Task: estimate the r2SCAN+U result for thortveitite-type manganese(II) pyroarsenate.
Answer: mean spins with what they induce (Mn) 5 μB

Q: What does r2SCAN+U give for NbTiO4 (C2/m)?
A: The mean spins with what they induce (Ti) is 1 μB.

Task: estimate the r2SCAN+U result for SrNi3C4O12 (R32).
Answer: mean spins with what they induce (Ni) 2 μB

Task: estimate the r2SCAN+U+rVV10 result for titanium(III) chloride (C2/m).
Answer: mean spins with what they induce (Ti) 1 μB

Q: What does r2SCAN+U give for VCrCa2O7 (Cm)?
A: The mean spins with what they induce (Cr) is 1 μB.

Task: estimate the r2SCAN+U result for CrBiTeO6 (P-31c).
Answer: mean spins with what they induce (Cr) 3 μB

Q: What does r²SCAN give for Ru2NiSr6O12 (C2/m)?
A: The mean spins with what they induce (Ni) is 1.94 μB and the mean spins with what they induce (Ru) is 2.79 μB.

Task: estimate the r²SCAN result for Hf3Mn2Cu (P4/mmm).
Answer: mean spins with what they induce (Mn) 2.26 μB

Q: What does r2SCAN+U give for scheelite-type terbium chromate(V)?
A: The mean spins with what they induce (Cr) is 1 μB.

Q: What does r²SCAN give for HgMgLiF6 (C2/c)?
A: The mean spins with what they induce (Hg) is 1 μB.

Q: What does r2SCAN+U give for ThEu2H8 (Immm)?
A: The mean spins with what they induce (Eu) is 7 μB.

Q: What does r2SCAN+U give for gadolinium chromate(V) (I4_122)?
A: The mean spins with what they induce (Gd) is 7 μB and the mean spins with what they induce (Cr) is 1 μB.